Computed values

RPBE-D3//r2SCAN+rVV10 predicts that HCOOH adsorbed on OH-terminated amorphous SiO2 (4.1 OH nm⁻²) (not dissociated, surface concentration 0.69E14 cm-2) (remark: the same calculation in r2SCAN+rVV10 missed its lab check; one small patch, and a learned potential made the glass; the surface is metastable, as it has a lower form) has an adsorption energy (negative if bound) of -0.77 eV.